First-principles data

Task: estimate the HSE06 hybrid DFT result for neutral H in an interstitial position in Ag4SnBi [F-43m, No. 216] (pure-element reservoirs, 24-atom supercell) (remark: doubtful: it includes the strain energy of another functional's geometry).
Answer: formation enthalpy 0.58 eV

Task: estimate the PET-OMat-S (machine-learned potential) result for a neutral H vacancy in Ba4N2HBr [R-3m] (32-atom cell, from the pure elements).
Answer: formation enthalpy 0.85 eV

Task: estimate the PET-MAD-S 1.6+D3(BJ) (machine-learned potential) result for AlIn2GaPAs3 [Cm, No. 8].
Answer: E_f -0.42 eV atom⁻¹

Task: estimate the BEEF-vdW result for the (100) surface of Ru2CuO6 [P42/mnm] (4.5 Å film).
Answer: WF 6.55 eV

Q: What does DFT (PBEsol) give for a neutral Mo vacancy in a sheet of CoTeMoO6 (36-site supercell) (remark: not the ground state)?
A: The total spin magnetic moment of the cell is 14 μB and the maximum local spin moment is 2.545 μB.

Task: estimate the DFT (PBEsol) result for a neutral Sb-on-Ga antisite (site 1 of 6) in InGa6P3Sb4 [Cm] (42-atom cell, from the pure elements).
Answer: formation enthalpy 1.49 eV

Task: estimate the HISS result for a (010) slab of K2CdO2 [Pbcn, No. 60] (12.3 Å slab).
Answer: CBM depth below vacuum 1.80 eV

Task: estimate the DFT (PBEsol) result for a (101) slab of Ru4FeIr4 [I4/mmm, No. 139] (13.6 Å slab).
Answer: average nearest-neighbor distance 2.591 Å, film thickness (nucleus to nucleus) 12.25 Å and shortest nearest-neighbor distance 2.543 Å